DFT results

[r²SCAN+SOC] BaHAt (space group P4/nmm) (remark: doubtful: it includes the strain energy of another functional's geometry): formation enthalpy = -1.24 eV atom⁻¹
[r2SCAN] Ta2WTiC4 (space group I-4m2): formation enthalpy = -0.64 eV atom⁻¹